Calculated properties

With DFT (r2SCAN), we obtain for the aluminum–fluorine complex (Al_Hf–F_O) in monoclinic HfZrO4 (space group Pc) (polar orthorhombic phase, alternating Hf/Zr (001) layers, charge state 0, O site coordinated by 2 Hf (2.04–2.13 Å) and 1 Zr (2.17 Å)) (remark: such values missed their lab check) an initial-state O 1s core-level shift (CLS, binding-energy scale) from pristine bulk for one atom in the shell 2.9 Å from the defect center, higher in value of the shell's 2 site classes of 0.07 eV, an initial-state O 1s core-level binding energy shift relative to the pristine crystal for an atom 3.2 Å from the defect center of 0.04 eV, an initial-state O 1s core-level binding energy shift relative to the pristine crystal for an atom 3.3 Å from the defect center of 0.06 eV, an initial-state O 1s core-level binding energy shift relative to the pristine crystal for an atom 3.4 Å from the defect center of 0.11 eV, an initial-state O 1s core-level binding energy shift relative to the pristine crystal for an atom 3.6 Å from the defect center of 0.23 eV and an initial-state O 1s core-level binding energy shift relative to the pristine crystal for an atom 3.7 Å from the defect center of 0.00 eV.
Calculations on the silicon–oxygen complex (Si_Ga–O_i) in monoclinic InGaZnO4 (space group P2/m) (-1 charge state, on the oxygen site having 2 bonds to gallium of 1.89–1.90 Å and 2 to zinc of 1.99–2.34 Å, gallium and zinc arranged in rows) with DFT (r2SCAN) (remark: such values missed their lab check) yield an initial-state O 1s core-level shift (CLS, binding-energy scale) from pristine bulk for one atom in the shell 3.0 Å from the defect center, higher in value of the shell's 2 site classes of -0.12 eV, an initial-state O 1s core-level binding energy shift relative to the pristine crystal for an atom 3.2 Å from the defect center of -0.29 eV, an initial-state O 1s core-level binding energy shift relative to the pristine crystal for an atom 3.5 Å from the defect center of -0.57 eV, an initial-state O 1s core-level binding energy shift relative to the pristine crystal for an atom 3.6 Å from the defect center of -0.63 eV, an initial-state O 1s core-level binding energy shift relative to the pristine crystal for an atom 3.8 Å from the defect center of -0.49 eV and an initial-state O 1s core-level binding energy shift relative to the pristine crystal for an atom 5.1 Å from the defect center of -0.57 eV.
With DFT (r2SCAN), we obtain for the vacancy–vacancy complex (V_O–V_O) in low quartz (SiO2) (defect charge of 0) (remark: such values missed their lab check) an initial-state O 1s core-level binding energy shift relative to the pristine crystal for an atom 1.4 Å from the defect center of 0.00 eV, an initial-state O 1s core-level binding energy shift relative to the pristine crystal for an atom 2.3 Å from the defect center of 0.06 eV, an initial-state O 1s core-level binding energy shift relative to the pristine crystal for an atom 2.4 Å from the defect center of -0.05 eV, an initial-state O 1s core-level binding energy shift relative to the pristine crystal for an atom 2.8 Å from the defect center of 0.05 eV, an initial-state O 1s core-level binding energy shift relative to the pristine crystal for an atom 3.1 Å from the defect center of -0.05 eV and an initial-state O 1s core-level binding energy shift relative to the pristine crystal for an atom 3.2 Å from the defect center of 0.07 eV.
With DFT (r2SCAN), we obtain for a magnesium substitutional on germanium (Mg_Ge) in α-quartz GeO2 (space group P3121) (defect charge of -2) (remark: such values missed their lab check) a mean initial-state O 1s binding energy shift of 2 atoms at 3.7 Å from the defect centre, relative to the pristine crystal of -1.29 eV and an initial-state O 1s core-level binding energy shift relative to the pristine crystal for an atom 4.1 Å from the defect center of -0.94 eV.